{"compound": "Ga2Si2O7", "space_group": "C2/c", "method": "HSE06 hybrid DFT", "heat of formation [eV/atom]": -2.5}
{"compound": "GaAlGeSiAs2(11-21) surface", "space_group": "P6_3mc", "method": "r2SCAN+rVV10", "remark": "may be polar", "surface formation energy [J/m²]": 1.2}
{"compound": "rock salt TaC", "system": "spin-orbit: if heavy", "method": "Ziman's formula (on r2SCAN's electron-phonon coupling, with PBEsol's spin-orbit correction)", "(1/ρ)(dρ/dT) of the phonon-limited resistivity at 300 K in r2SCAN with any SOC correction [% per K]": 0.386}
{"compound": "Tl5TiF9", "space_group": "Pmc2_1", "method": "r2SCAN meta-GGA", "optical dielectric constant": 3.39, "lowest optical phonon frequency ω_opt(Γ) [cm-1]": 20, "highest zone-centre phonon wavenumber with the longitudinal-optical (LO) correction [cm-1]": 606, "average polar-mode frequency ⟨ω⟩ [cm-1]": 55}
{"compound": "ZnNi(BO3)2", "space_group": "R-3", "method": "r2SCAN+U", "bulk elastic modulus [GPa]": 180}
{"compound": "Ni4GeTe2", "space_group": "R-3m", "method": "DFT (PBEsol)", "cell volume per atom [Å^3/atom]": 17}
{"compound": "SrHgSiS4", "space_group": "Pnn2", "method": "TASK", "computed direct–fundamental bandgap difference (TASK) [eV]": 0.21}
{"compound": "MnAl2CrN4", "space_group": "I-4", "method": "r2SCAN meta-GGA", "magnetic moment [μB per atom]": 0.0}
{"compound": "Mg5Mo4Re2O24", "space_group": "P-1", "method": "r2SCAN meta-GGA", "magnetic moment [μB per atom]": 0.0}
{"compound": "Sr7Mn4O13", "space_group": "P2_1/c", "method": "r2SCAN+U", "phonon mean free path at 50% cumulative lattice thermal conductivity at 300 K (BTE, r2SCAN+U) [nm]": 19.0, "four-phonon contribution to the total scattering rate of heat-carrying phonons at 300 K (BTE, r2SCAN+U) [%]": 8.2}
{"compound": "YAu2", "space_group": "I4/mmm", "method": "r2SCAN meta-GGA", "bulk elastic modulus [GPa]": 108}
{"compound": "BeCoAlO4", "space_group": "P4122", "system": "temperature: 300, mass of: Be, mass: 24.3", "method": "Boltzmann equation in the hybrid HSE06, with Be's mass set to 24.3", "relative coherence contribution to the lattice thermal conductivity at 300 K (BTE, HSE06, mass of one element modified) [%]": 1.98, "four-phonon scattering fraction for heat-carrying phonons at 300 K (BTE, HSE06, one element's mass changed) [%]": 1.7, "50% heat accumulation mean free path Λ_50 at 300 K from the Boltzmann transport equation (HSE06, mass substitution on one element) [nm]": 87.9, "a-axis lattice thermal conductivity at 300 K (BTE, HSE06, atomic mass of one element modified) [W/m-K]": 35.74, "lattice thermal conductivity along the b axis at 300 K from the Boltzmann transport equation in HSE06 with the atomic mass of one element changed [W/m-K]": 35.74, "κ_lat,c (300 K, BTE, HSE06, mass substitution on one element) [W/m-K]": 38.50}
{"compound": "rock salt BaS", "space_group": "Fm-3m", "experimental value": "smallest direct gap = 3.94 eV (NaCl structure, 2 K, at X), band gap = 3.8 eV (rock salt)", "method": "HSE06 hybrid DFT", "computed E_g (direct) [eV]": 3.28, "computed band gap including spin-orbit coupling [eV]": 3.09}
{"compound": "V2CH", "space_group": "P3m1", "method": "DFT (PBEsol)", "phonon-limited resistivity along the most conductive direction at 300 K [micro-ohm cm]": 9.97, "ρ_max/ρ_min over crystal directions": 1.07, "Ziman resistivity ρ_e-ph at T = 77 K [micro-ohm cm]": 0.58, "temperature coefficient of resistivity (TCR) due to electron-phonon scattering at 300 K [% per K]": 0.471, "τ_Drude(300 K) [fs]": 21.3, "ħω_p (PBEsol) [eV]": 4.70}
{"compound": "Sc4AlB6", "space_group": "Cmmm", "method": "r2SCAN meta-GGA", "theoretical density [g/cc]": 3.54, "energy relative to competing phases [meV per atom]": 29, "atomisation energy per atom [eV/atom]": 5.96, "DOS at the Fermi level [per eV per atom]": 0.32}
{"compound": "Cs2BeSnTe4", "space_group": "C2/c", "system": "temperature: 300", "method": "r2SCAN meta-GGA", "lattice thermal conductivity along the most conductive direction at 300 K (BTE, r2SCAN) [W/m-K]": 0.39, "Tr(κ_L)/3 of the isotopically pure material at 300 K (BTE, r2SCAN functional) [W/m-K]": 0.33, "four-phonon scattering rate of heat-carrying phonons normalized to their total rate at 300 K (Boltzmann equation, r2SCAN functional) [%]": 15.6, "thermal-conductivity-weighted median phonon mean free path at 300 K from r2SCAN BTE calculations [nm]": 19.6, "aa component of the lattice thermal conductivity tensor at 300 K (BTE with r2SCAN force constants) [W/m-K]": 0.38, "b-axis lattice thermal conductivity at 300 K from the Boltzmann transport equation with r2SCAN [W/m-K]": 0.38}